Calculated properties

With r2SCAN, we obtain for monoclinic Cr6Pt (No. 12) a maximum local magnetic moment of 3.10 Bohr magnetons, a spontaneous magnetization of 0.00 T and an unsigned degree of spin polarisation at EF of 0.00 %. With HSE06+D3, we obtain for monoclinic FeHfZrS5 (No. 12) a maximum local magnetic moment of 3.55 Bohr magnetons and a spontaneous magnetization of 0.00 T. With r2SCAN, we obtain for Ti4Co2Pd3Sn4 (P42/nmc) (remark: the magnetic order is undecided) a maximum local magnetic moment of 1.38 Bohr magnetons, a spontaneous magnetization of 0.10 T, an unsigned degree of spin polarisation at EF of 55 % and a magnetic energy difference ΔE = E_other − EFM (lowest-energy other order) of 0.0 meV per magnetic atom. Calculations on monoclinic OsSb2O6 (No. 15) with HSE06 yield a maximum local magnetic moment of 1.21 Bohr magnetons and a spontaneous magnetization of 0.00 T.